## Li3Mn2(HP2O7)(P2O7) in P1
r2SCAN+U results
effective mass of electrons: 0.65 m0

## Fe4Rh in R-3m
r²SCAN results
real dielectric function ε1(633 nm): -4.7
optical dielectric constant (imaginary part, 633 nm): 22

## BaAgSn3 in I4mm
r²SCAN results
free-carrier plasma energy without interband screening: 4.61 eV
lowest of the three principal unscreened plasma energies: 2.00 eV
lowest plasmon energy: 10.99 eV
plasmonic figure of merit −ε′/ε″ at 633 nm: 0.01
solar absorptance of an opaque sample: 39 %
VLT (10 nm film): 23 %

## Tl3Bi2CrTe6 in C2/m
r2SCAN+rVV10 results
ωp: 0.32 eV
vF,rms: 2.23 ×10⁵ m/s
lowest Drude plasma frequency: 0.28 eV
maximum plasma frequency: 0.34 eV
product of resistivity and electron mean free path along the most favourable axis: 983 ×10⁻¹⁶ Ω m²
transport spin polarization Pt: 51 %

## VCrPt3 in C2/c
r²SCAN results
magnetic moment: 0.00 μB per atom

## SrAgSi2 in Cmcm
r²SCAN results
mean Bader basin volume V_Bader of Sr: 18.5 Å^3
mean Bader basin volume V_Bader of Ag: 20.7 Å^3
mean Bader basin volume V_Bader of Si: 22.8 Å^3

## Li2LaBiSe4 in P2/m
HSE06 results
calculated smallest direct gap: 2.57 eV
calculated band gap with SOC: 1.50 eV
calculated direct band gap with SOC: 1.99 eV

## Fr2AgAmI6 in Fm-3m
r2SCAN+rVV10 results
highest-frequency I NQR line: 114 MHz